Compound; Symmetry; Functional; Result
LaYAsTe; R3m; r²SCAN+rVV10; N_5p(E_F) of Te in states/(eV·Te atom) 0.079
YTa(PO4)2(SO4); Cc; r²SCAN shifted to the HSE06 gap; "photon energy at which the direct absorption coefficient reaches 1 μm⁻¹ 5.12 eV; calculated absorption onset energy minus bandgap 0.32 eV; photon energy at which the direct absorption coefficient reaches 10 μm⁻¹ 5.35 eV; linear absorption coefficient (direct transitions, 589 nm) 0.00 per μm; ideal solar cell efficiency for a 0.5 μm thick absorber with direct absorption only 0.0 %"
Rb2InRhO4; P-3m1; DFT (r2SCAN); "Rb 4p electron count per atom (filled states) 5.9; occupied Rb 4p band center relative to the valence band maximum -11.49 eV; In 5s electron count per atom (filled states) 0.6; occupied In 5s band center relative to the valence band maximum -5.50 eV; In 5p electron count per atom (filled states) 0.7; occupied In 5p band center relative to the valence band maximum -3.73 eV"
K2Cu2MnCl6; C2/m; r²SCAN+U+rVV10 shifted to the HSE06 gap; "n (λ = 589 nm, E at 11° to c) 1.79; refractive index n along [010] at λ = 589 nm 1.82; index of refraction at 589 nm along a principal axis tilted 20° from a 1.84"